According to transition-state theory on HSE06-D3(BJ)//r2SCAN+rVV10, the reaction [C4H12NSi]* + Ru(cymene)(chd) → [C4H12NSi]Ru(cymene)* + chd (Ru(cymene)(chd) = (1,3-cyclohexadiene)(p-cymene)ruthenium) at a full inhibitor layer of bis(dimethylamino)dimethylsilane (bound by SiMe2(NMe2)2 + H* → SiC4H12N* + C2H7N; 2.1 per nm²) on a-SiO2 slab with 4.1 surface OH per nm² (at a gas pressure of 10 Pa, in a 1.45 nm² simulation cell) (remark: not checked against measurements; a spectator ligand has slipped on or left its metal; no saddle was found; one patch of a glass that a learned potential made; the products lie above the transition state; the slab has a lower form; with estimated vibrations) has a log10 of the net rate per site in s⁻¹, ignoring competing reactions (150 °C) of -30.0, a log10 of the net rate per site in s⁻¹, ignoring competing reactions (250 °C) of -24.3 and a log10 of the net rate per site in s⁻¹, ignoring competing reactions (350 °C) of -20.4.